Calculated properties

* fluorite-type platinum dialuminide, (110)-oriented surface, 12.5 Å slab: DFT (PBEsol) average nearest-neighbour interatomic distance 2.523 Å, distance between the top and bottom atomic planes of the slab 10.31 Å, minimum nearest-neighbour distance 2.508 Å